Compound	Symmetry	Theory	Result	measured
AgTlSe	P2₁/m, No. 11	optB86b-vdW	calculated density 8.28 g/cm^3; energy relative to competing phases 54 meV per atom	AgTlSe (TiNiSi type, Pnma): density 8.93 g/cm³ (X-ray diffraction)
Mn₃La₄I	Im3̄m, No. 229	PBE	calculated density 6.41 g/cm^3; cohesive energy 3.60 eV per atom; Fermi-level density of states 1.61 per eV per atom	-
lithium orthoborate (Li₃BO₃)	R3m, No. 160	r²SCAN	calculated density 2.08 g/cm^3; cohesive energy 5.13 eV per atom	-
silver indium telluride (AgInTe₂)	Pna2₁, No. 33	r2SCAN+rVV10	calculated density 5.93 g/cm^3; energy relative to competing phases 6 meV per atom; cohesive energy 3.03 eV per atom	AgInTe2 (I-42d): cohesive energy 2.68 eV per atom (heat of atomization); AgInTe2 (chalcopyrite, I-42d): density 6.12 g/cm³ (X-ray)
AlPdMnTi	F4̄3m, No. 216	r²SCAN	calculated density 6.64 g/cm^3; cohesive energy 4.36 eV per atom; Fermi-level density of states 1.051 per eV per atom	-
LaYCo2O6	Cm	r2SCAN+U	calculated density 6.88 g/cm^3	-
Ru₂LaK₂O₇	I4/mmm, No. 139	r²SCAN	calculated density 5.37 g/cm^3; cohesive energy 5.12 eV per atom; Fermi-level density of states 0.11 per eV per atom	-
CdRb₄I₆	Im3̄m, No. 229	r2SCAN+rVV10	calculated density 3.78 g/cm^3; energy relative to competing phases 53 meV per atom; cohesive energy 2.61 eV per atom	-